Calculated properties

| Formula | Symmetry | Case | Method | Result | experimental value |
|---|---|---|---|---|---|
| Rh3InPb2 | #191 | - | r²SCAN+rVV10 | density 11.44 g/cm³; energy above competing phases 55 meV/atom; cohesive energy 4.60 eV/atom; states at Fermi level 0.52 per eV per atom | - |
| CdMnSe2 | #115 | - | r²SCAN+rVV10 | density 5.11 g/cm³; energy above competing phases 15 meV/atom; cohesive energy 3.36 eV/atom | - |
| Th(CN2)2 | I4/mmm | - | r²SCAN, of the electrons alone, at long wavelengths | refractive index 2.156; birefringence 0.724 | - |
| Rb3Au7 | #65 | wavelength: 633, thickness: 10 | PBEsol | least plasma energy over polarisations 2.59 eV; ratio of the second-greatest to the greatest of the three principal plasma energies 0.63; width of the clear window above the lowest plasmon 0.00 eV; reflectance at 633 nm 37 %; plasmonic quality −ε1/ε2 at 633 nm 0.00; lightness L* 70 | - |
| CuNb2Se4 | #156 | - | r²SCAN+D4 | net magnetic moment 0.00 μB per atom | - |
| ZrHCl | R-3m | - | r2SCAN | logarithmic mean energy of the phonons that couple 13.1 meV; London penetration depth without defects in r2SCAN 76 nm; coherence length without defects in r2SCAN 137 nm; spread of the superconducting gap over the Fermi surface in r2SCAN 63 %; product of λ and the phonons' mean square energy in r2SCAN 319 meV² | - |
| titanium(III) oxyfluoride (TiOF) | #59 | - | rev-vdW-DF2 | calculated band gap 0.00 eV | - |
| thallium(I) hydroxide (TlOH) | #62 | - | HSE06+D3 | volume 17.0 Å³ per atom | - |
| KPd3Bi2Te2 | #164 | - | the learned potential PET-MAD, at its own relaxed structure and not DFT's | volume in a learned potential, at its own relaxed structure 26.15 Å³ per atom; formation energy in a learned potential, at its own relaxed structures -0.528 eV per atom; energy above rivals in a learned potential, at its own relaxed structures 10 meV per atom | - |
| MoO3·H2O | P-1 | - | r²SCAN+D4 | density 3.49 g/cm³; energy above competing phases 22 meV/atom | density = 3.4 g/cm³ (triclinic) |
| LiNiRhGe | #216 | - | PBEsol | phonon-limited resistivity at 300 K along the best direction 8.32 μΩ cm; ratio of the highest to the lowest resistivity by direction 1.00; phonon-limited resistivity at 77 K by Ziman's formula 1.22 μΩ cm; rise of the phonon-limited resistivity with temperature at 300 K 0.372 % per K; Drude lifetime of the electrons at 300 K 20.4 fs; plasma energy in PBEsol 5.37 eV | - |
| Sr2Pd | #139 | - | phonons alone in r²SCAN, at 300 K | mean free path of electrons at 300 K in r2SCAN 18.9 nm | - |